Simulation summary

Crystal; Space group; Functional; Result
cubic TiRuRhGa intermetallic; F-43m; DFT-r2SCAN; "Ti-projected mean phonon frequency 249 cm⁻¹; Ru-projected mean phonon frequency 189 cm⁻¹; Rh-projected mean phonon frequency 179 cm⁻¹; Ga-projected mean phonon frequency 190 cm⁻¹"
tetragonal Al2BeSiN4; I-42m; DFT-r2SCAN; "Be-projected mean phonon frequency 550 cm⁻¹; Al-projected mean phonon frequency 458 cm⁻¹; Si-projected mean phonon frequency 529 cm⁻¹; N-projected mean phonon frequency 649 cm⁻¹"
Am2Ge2O7; Fd-3m; DFT-r2SCAN; "Am-projected mean phonon frequency 113 cm⁻¹; Ge-projected mean phonon frequency 257 cm⁻¹; O-projected mean phonon frequency 440 cm⁻¹"
tetragonal ScCoSr2PO3; P4/nmm; DFT-r2SCAN; "Sr-projected mean phonon frequency 131 cm⁻¹; Co-projected mean phonon frequency 194 cm⁻¹; Sc-projected mean phonon frequency 331 cm⁻¹; P-projected mean phonon frequency 287 cm⁻¹; O-projected mean phonon frequency 366 cm⁻¹"
monoclinic magnesium iron chromium oxide MgFeCr4O8; Cm; r2SCAN+U; "Mg-projected mean phonon frequency 345 cm⁻¹; Fe-projected mean phonon frequency 192 cm⁻¹; Cr-projected mean phonon frequency 323 cm⁻¹; O-projected mean phonon frequency 485 cm⁻¹"
monoclinic calcium palladium silicide CaPdSi; P2_1/c; DFT-r2SCAN; "Ca-projected mean phonon frequency 173 cm⁻¹; Pd-projected mean phonon frequency 119 cm⁻¹; Si-projected mean phonon frequency 262 cm⁻¹"
rhombohedral Ga4B6O15; R3; DFT-r2SCAN; "Ga-projected mean phonon frequency 243 cm⁻¹; B-projected mean phonon frequency 898 cm⁻¹; O-projected mean phonon frequency 553 cm⁻¹"
hexagonal EuHgSn intermetallic; P6_3mc; DFT-r2SCAN; "Eu-projected mean phonon frequency 80 cm⁻¹; Hg-projected mean phonon frequency 66 cm⁻¹; Sn-projected mean phonon frequency 107 cm⁻¹"
tetragonal Cd4TeSeS2; I-42m; r2SCAN+rVV10; "Cd-projected mean phonon frequency 98 cm⁻¹; Te-projected mean phonon frequency 114 cm⁻¹; Se-projected mean phonon frequency 150 cm⁻¹; S-projected mean phonon frequency 239 cm⁻¹"
tetragonal Nb3Au2 intermetallic; I4/mmm; DFT-r2SCAN; "Nb-projected mean phonon frequency 172 cm⁻¹; Au-projected mean phonon frequency 98 cm⁻¹"
PN2H; P2/c; DFT-r2SCAN; "P-projected mean phonon frequency 593 cm⁻¹; N-projected mean phonon frequency 668 cm⁻¹; H-projected mean phonon frequency 1650 cm⁻¹"
rhombohedral Co3TeO8; R-3m; r2SCAN+U+rVV10; "Co-projected mean phonon frequency 344 cm⁻¹; Te-projected mean phonon frequency 240 cm⁻¹; O-projected mean phonon frequency 504 cm⁻¹"
orthorhombic yttrium nickel silicide YNiSi3; Cmmm; DFT-r2SCAN; "Y-projected mean phonon frequency 161 cm⁻¹; Ni-projected mean phonon frequency 221 cm⁻¹; Si-projected mean phonon frequency 291 cm⁻¹"
monoclinic yttrium molybdenum oxide Y2Mo4O15; P2_1/c; DFT-r2SCAN; "Y-projected mean phonon frequency 180 cm⁻¹; Mo-projected mean phonon frequency 297 cm⁻¹; O-projected mean phonon frequency 433 cm⁻¹"
Mg14ZnNiO16; P4/mmm; r2SCAN+U; "Mg-projected mean phonon frequency 349 cm⁻¹; Zn-projected mean phonon frequency 186 cm⁻¹; Ni-projected mean phonon frequency 230 cm⁻¹; O-projected mean phonon frequency 445 cm⁻¹"
hexagonal barium aluminum borate difluoride; P-62c; DFT-r2SCAN; "Ba-projected mean phonon frequency 96 cm⁻¹; Al-projected mean phonon frequency 464 cm⁻¹; B-projected mean phonon frequency 915 cm⁻¹; O-projected mean phonon frequency 530 cm⁻¹; F-projected mean phonon frequency 279 cm⁻¹"
monoclinic KHoW; -; DFT-r2SCAN; "K-projected mean phonon frequency 127 cm⁻¹; Ho-projected mean phonon frequency 135 cm⁻¹; W-projected mean phonon frequency 203 cm⁻¹; O-projected mean phonon frequency 468 cm⁻¹"
monoclinic copper magnesium indium telluride CuMgInTe3; Cm; r2SCAN+rVV10; "Cu-projected mean phonon frequency 118 cm⁻¹; Mg-projected mean phonon frequency 230 cm⁻¹; In-projected mean phonon frequency 115 cm⁻¹; Te-projected mean phonon frequency 107 cm⁻¹"
trigonal tribarium diantimonide; P-3m1; r2SCAN+rVV10; "Ba-projected mean phonon frequency 71 cm⁻¹; Sb-projected mean phonon frequency 87 cm⁻¹"
tetragonal strontium iron aluminum oxide Sr2FeAlO6; P4/mmm; r2SCAN+U; "Sr-projected mean phonon frequency 140 cm⁻¹; Fe-projected mean phonon frequency 297 cm⁻¹; Al-projected mean phonon frequency 342 cm⁻¹; O-projected mean phonon frequency 379 cm⁻¹"
tetragonal silver magnesium tin sulfide Ag2MgSnS4; P-42m; DFT-r2SCAN; "Ag-projected mean phonon frequency 66 cm⁻¹; Mg-projected mean phonon frequency 249 cm⁻¹; Sn-projected mean phonon frequency 141 cm⁻¹; S-projected mean phonon frequency 242 cm⁻¹"
CsBiF6; R-3; DFT-r2SCAN; "Cs-projected mean phonon frequency 58 cm⁻¹; Bi-projected mean phonon frequency 148 cm⁻¹; F-projected mean phonon frequency 270 cm⁻¹"
trigonal silver gold fluoride AgAuF6; P312; DFT-r2SCAN; "Ag-projected mean phonon frequency 121 cm⁻¹; Au-projected mean phonon frequency 183 cm⁻¹; F-projected mean phonon frequency 282 cm⁻¹"
KLuS2; R-3m; DFT-r2SCAN; "K-projected mean phonon frequency 129 cm⁻¹; Lu-projected mean phonon frequency 103 cm⁻¹; S-projected mean phonon frequency 229 cm⁻¹"
Ba2SnBiAs; P21/m; r2SCAN+rVV10; "average phonon frequency 91 cm⁻¹; T_D derived from the average phonon frequency 175 K; largest phonon band gap 58 cm⁻¹; zero-point vibrational energy (ZPVE) 16.9 meV per atom; heat capacity per unit mass at constant volume and 298 K 0.180 kJ/(kg K)"
V2B3; Cmcm; DFT-r2SCAN; "V-projected mean phonon frequency 303 cm⁻¹; B-projected mean phonon frequency 661 cm⁻¹"
monoclinic gold monosulfide; C2/m; r2SCAN+rVV10; "Au-projected mean phonon frequency 96 cm⁻¹; S-projected mean phonon frequency 297 cm⁻¹"
tetragonal bismuth aluminum selenide BiAl2Se4; P4/nnc; r2SCAN+rVV10; "Bi-projected mean phonon frequency 74 cm⁻¹; Al-projected mean phonon frequency 310 cm⁻¹; Se-projected mean phonon frequency 143 cm⁻¹"
CuAuIn2Te4; I-4; r2SCAN+rVV10; "average phonon frequency 108 cm⁻¹; T_D derived from the average phonon frequency 207 K; largest phonon band gap 10 cm⁻¹; zero-point vibrational energy (ZPVE) 20.1 meV per atom; heat capacity per unit mass at constant volume and 298 K 0.194 kJ/(kg K)"
HfCo2Si2; I4/mmm; DFT-r2SCAN; "Hf-projected mean phonon frequency 105 cm⁻¹; Co-projected mean phonon frequency 256 cm⁻¹; Si-projected mean phonon frequency 384 cm⁻¹"
monoclinic NaC6O2Br4; P2_1/c; r2SCAN+rVV10; "average phonon frequency 514 cm⁻¹; T_D derived from the average phonon frequency 986 K; largest phonon band gap 138 cm⁻¹; zero-point vibrational energy (ZPVE) 95.6 meV per atom; heat capacity per unit mass at constant volume and 298 K 0.475 kJ/(kg K)"
monoclinic yttrium tungsten oxide Y2W2O7; C2/m; r2SCAN+U; "Y-projected mean phonon frequency 168 cm⁻¹; W-projected mean phonon frequency 172 cm⁻¹; O-projected mean phonon frequency 438 cm⁻¹"